According to HSE06 on r²SCAN geometries, a Zn atom (bonded to 4 O; 3.52 Å from the defect) at an O vacancy (charge +2; the missing O was bonded to 2 Ga and 1 Zn; nearest metals Ga at 1.9 Å, Zn at 2.2 Å, Zn at 3.3 Å, Zn at 3.5 Å and Zn at 3.5 Å) in amorphous Ga-Zn oxide (Ga:Zn = 1:5) (remark: such values missed their lab check; a learned potential made the glass; includes a lasting rearrangement of the glass) has a quadrupole coupling C_Q of ⁶⁷Zn of -6.5 MHz.

According to r²SCAN, a Zn atom (bonded to 4 O; to 5 O without the defect; 3.64 Å from the defect) at interstitial H (charge +1; as a hydroxyl; nearest metals Zn at 2.2 Å, Ga at 2.5 Å, Zn at 2.5 Å, Zn at 2.9 Å and Ga at 3.0 Å) in Ga-Zn-O in the amorphous phase (Ga:Zn at. ratio 1:2) (remark: such values missed their lab check; a learned potential made the glass) has a quadrupole coupling C_Q of ⁶⁷Zn of -21.1 MHz and a field-gradient asymmetry η of 0.88.

According to HSE06 on r²SCAN geometries, a Zn atom (bonded to 4 O; 3.03 Å from the defect) at an O vacancy (charge +2; the missing O was bonded to 1 Ga and 2 Zn; nearest metals Zn at 2.2 Å, Ga at 2.7 Å, Zn at 2.8 Å, Zn at 3.0 Å and Ga at 3.5 Å) in amorphous InGaZnO4 (cooled at 3 K/ps) (remark: such values missed their lab check; a learned potential made the glass; includes a lasting rearrangement of the glass) has a quadrupole coupling C_Q of ⁶⁷Zn of 29.1 MHz.

At the LAK on r²SCAN geometries level, a Zn atom (bonded to 4 O; 3.93 Å from the defect) at an O vacancy (charge +2; the missing O was bonded to 2 In and 2 Zn; nearest metals Zn at 2.0 Å, In at 2.4 Å, Zn at 2.6 Å, In at 2.9 Å and Zn at 3.3 Å) in amorphous In-Zn oxide (In:Zn = 1:5) (remark: such values missed their lab check; a learned potential made the glass) shows a quadrupole coupling C_Q of ⁶⁷Zn of -17.6 MHz.

According to LAK on r²SCAN geometries, a Zn atom (bonded to 4 O; 3.83 Å from the defect) at interstitial H (charge +1; as a hydroxyl; nearest metals Ga at 2.4 Å, Zn at 2.5 Å, Zn at 2.6 Å, Ga at 2.8 Å and Ga at 3.1 Å) in Ga-Zn-O in the amorphous phase (Ga:Zn at. ratio 2:1) (remark: such values missed their lab check; a learned potential made the glass) has a quadrupole coupling C_Q of ⁶⁷Zn of -14.8 MHz.

According to LAK on r²SCAN geometries, a Zn atom (neighbours O at 1.97, 1.97 and 1.97 Å; H at 1.73 Å; nearest metal In at 3.00 Å; 1.73 Å from the defect) at an O vacancy with two H 4.3 Å away (charge 0; as two H on metals; the missing O was bonded to 4 In; the metals nearest to the vacant site are In at 2.2 Å, In at 2.7 Å, In at 2.7 Å, In at 2.9 Å and Zn at 3.0 Å) in amorphous In-Zn oxide (In:Zn = 1:2) (remark: such values missed their lab check; a learned potential made the glass; includes a lasting rearrangement of the glass) has a quadrupole coupling C_Q of ⁶⁷Zn of 16.4 MHz and a field-gradient asymmetry η of 0.65.

At the r²SCAN level, a Zn atom (bonded to 4 O; 3.79 Å from the defect) at an O vacancy holding one H (charge +1; as H on metal; the missing O was bonded to 1 In and 3 Zn; nearest metals Zn at 2.0 Å, Zn at 2.1 Å, In at 2.4 Å, Zn at 2.8 Å and Zn at 3.4 Å) in In-Zn-O in the amorphous phase (In:Zn at. ratio 1:3) (remark: such values missed their lab check; a learned potential made the glass) shows a quadrupole coupling C_Q of ⁶⁷Zn of 23.3 MHz and a field-gradient asymmetry η of 0.28.

At the HSE06 on r²SCAN geometries level, a Zn atom (bonded to 5 O; to 4 O without the defect; 2.50 Å from the defect) at interstitial H (charge +1; as a hydroxyl; nearest metals Zn at 2.5 Å, Ga at 2.5 Å, Zn at 2.5 Å, Zn at 2.6 Å and Ga at 2.8 Å) in Ga-Zn-O in the amorphous phase (Ga:Zn at. ratio 1:1) (remark: such values missed their lab check; a learned potential made the glass; includes a lasting rearrangement of the glass) shows a quadrupole coupling C_Q of ⁶⁷Zn of -15.6 MHz.

At the HSE06 on r²SCAN geometries level, a Zn atom (bonded to 5 O; 3.78 Å from the defect) at an O vacancy holding one H (charge -1; as H on metal; the missing O was bonded to 1 Ga and 2 Zn; nearest metals Ga at 1.6 Å, Zn at 1.7 Å, Zn at 2.3 Å, Zn at 3.1 Å and Zn at 3.2 Å) in amorphous phase of In-Ga-Zn-O with 1:1:4 cation stoichiometry (remark: such values missed their lab check; a learned potential made the glass; metals trap two of the electrons, and in HSE06 such forms are almost never as stable as charge +1) shows a quadrupole coupling C_Q of ⁶⁷Zn of -15.8 MHz.

At the r²SCAN level, a Zn atom (bonded to 4 O; 2.56 Å from the defect) at interstitial H (charge -1; as a hydroxyl; nearest metals Ga at 2.3 Å, Zn at 2.3 Å, Zn at 2.6 Å, Zn at 2.7 Å and Zn at 2.8 Å) in amorphous In-Ga-Zn oxide (In:Ga:Zn = 1:3:6) (remark: such values missed their lab check; a learned potential made the glass; metals trap two of the electrons, and in HSE06 such forms are almost never as stable as charge +1) shows a quadrupole coupling C_Q of ⁶⁷Zn of -20.2 MHz and a field-gradient asymmetry η of 0.84.